Calculations on Li2ZnGeS4 (space group I-42m) with HSE06 yield a formation energy from the elements of -1.00 eV per atom.
With SevenNet-l3i5 (machine-learned potential), we obtain for Cu3TaS4 (space group P-43m) a formation energy from the elements of -0.52 eV per atom.
With optPBE-vdW, we obtain for Nb2CuSn (space group P4/mmm) a formation energy from the elements of -0.04 eV per atom.
Calculations on CdCuAg4 (space group C2/m) with optB86b-vdW (remark: doubtful: it includes the strain energy of another functional's geometry) yield a formation energy from the elements of 0.02 eV per atom.
With rev-vdW-DF2, we obtain for BeSe (space group P-3m1) a formation energy from the elements of -0.73 eV per atom.
Calculations on YAuAgAl (space group F-43m) with HSE06 yield a formation energy from the elements of -0.57 eV per atom.
Calculations on ScAl4Sb5 (space group I-4) with HSE06 yield a formation energy from the elements of -0.33 eV per atom.
Calculations on CsNaLi2Te2 (space group P4mm) with PET-OMat-S (machine-learned potential) yield a formation energy from the elements of -1.03 eV per atom.